rev-vdW-DF2 run on decomposition of adsorbed CHCHCCCHCHC to adsorbed CCHCHCC and adsorbed C2H2 on the Ir(100) surface finished: C–C distance at the transition state (breaking bond) = 2.02 Å, abs(ν_imag) at the TS, rigid slab = 468 1/cm, q_ads(TS), net Bader charge = -1.02 e, ZPE(TS) − ZPE(reactant state) = -0.07 eV
rev-vdW-DF2 run on the reaction CHCHCCHCHCHCC* → CHCCHCHCHCC* + CH* on Rh(100) finished: C–C distance at the transition state (breaking bond) = 1.65 Å, abs(ν_imag) at the TS, rigid slab = 338 1/cm, q_ads(TS), net Bader charge = -1.07 e, ZPE(TS) − ZPE(reactant state) = -0.12 eV